First-principles data

With r2SCAN+rVV10, against HSE06's band edges, we obtain for an interstitial H atom in magnesium scandium sulfide MgSc$_2$S$_4$ (space group Fd$\bar{3}$m) a deepest defect level measured from the nearest band edge of 0.52 eV, a donor ionization energy of 0.52 eV, an acceptor ionization energy of 2.10 eV and a defect formation energy of interstitial hydrogen in the +1 charge state for E$_F$ at the top of the valence band of 0.06 eV.
Calculations on an interstitial H atom in Cu2 Si1 Te3 (space group Cc) with a hydrogen-like model (on r2SCAN+rVV10's band mass) (remark: a hydrogen-like estimate) yield a deepest defect level measured from the nearest band edge of 0.03 eV and an acceptor ionization energy of 0.03 eV.